{"compound": "BiCuTeSe", "space_group": "R3m", "method": "PBEsol", "crystal density [g/cc]": 7.38, "E_compound − E_competing phases [meV atom⁻¹]": 44, "density of states at the Fermi level [per eV per atom]": 0.00}